DFT results

At the DFT-HSE06 level, hexagonal AlInSc4 (#187) (+3% shear strain between [0001] and [1-100]) shows a DOS within ~0.2 eV of E_F of 0.966 states/eV per atom, a strain-induced change in total energy of 3.256 meV atom⁻¹ and a shear stress of 1.546 GPa.
According to DFT (LDA), L12 PtNi3 (Pm-3m) (+1% biaxial strain in the (001) plane) has a DOS within ~0.2 eV of E_F of 1.704 states/eV per atom, an average Fermi velocity of 2.492 10⁵ m/s, a spin polarization around the Fermi energy of -62.44 % and a highest spin moment of any atom of 0.705 μ_B.
At the DFT-PBEsol level, ZnCN2 (R-3m) shows an average ε_∞ of 5.012 and a long-wavelength index of refraction (isotropic average) of 2.239.
According to r2SCAN+rVV10, orthorhombic tin(II) telluride (#62) (at 1 GPa) has an a-axis lattice constant of 12.10 Å, a unit cell dimension b of 4.399 Å, a lattice constant c of 4.672 Å, a D_calc of 6.579 g cm⁻³, an average nearest-neighbor distance ⟨d_NN⟩ of 2.938 Å and a shortest center-to-vertex distance in the Sn coordination polyhedron of 2.938 Å. Experimentally, SnTe (NaCl structure, Fm-3m) at ambient pressure has a density of 6.51 g/cm³.
According to r2SCANh, Ge2HfO4 (P42/mbc) has a calculated smallest direct gap of 2.845 eV.
According to r2SCAN+D3(BJ)-ATM, rhombohedral AgMgCl3 (#148) (+4.5% biaxial strain in the (0001) plane) (remark: without LO-TO splitting) has a highest phonon wavenumber at q = 0 (without LO–TO splitting) of 271 1/cm.
At the DFT (LDA) level, orthorhombic Ag2PtZr (#63) shows a DOS within ~0.2 eV of E_F of 0.551 states/eV per atom.
According to DFT-HSE06, rhombohedral Si3C (#160) (at 2.5 GPa) has a calculated band-gap energy of 0.00 eV.
At the DFT-PBEsol level, rhombohedral CoLu2MgO6 (#148) shows a ΔH_f of -2.59 eV per atom.
According to rVV10, rhombohedral fluorine (#166) has a V/N of 13.3 Å³/atom.
According to DFT-HSE06, Ba2V3O9 (P21) (-1% biaxial strain in the (001) plane) has a highest spin moment of any atom of 0.780 μ_B, a strain-induced change in total energy of 1.087 meV atom⁻¹ and a mean biaxial stress (tension positive) of -1.172 GPa.
At the DFT-r2SCAN level, tetragonal Pd2LuSi2 (#139) shows a DOS within ~0.2 eV of E_F of 0.448 states/eV per atom, a free-carrier plasma energy averaged over all directions of 5.650 eV, an intraband plasma energy for polarisation parallel to the basal plane of 4.803 eV, an unscreened plasma frequency along c of 7.044 eV, a direction-averaged ρλ of 10.91 10⁻¹⁶ Ω m² and a basal-plane ρλ of 14.21 10⁻¹⁶ Ω m².
According to r2SCAN+SOC, HgZnSe2 (Cm) (at 4 GPa) has a V/N of 24.2 Å³/atom.
At the DFT (LDA) level, rhombohedral IrNaS2 (#166) shows a conduction-band effective mass of 0.34 mₑ.
According to GFN1-xTB (tight binding), tetragonal B3N2P (#119) (-2.4% uniaxial strain along [110], other dimensions held) has a calculated band-gap energy of 2.91 eV.
At the DFT-r2SCAN level, La3Bi6Sb2As (C2/m) shows a K_0 of 56 GPa.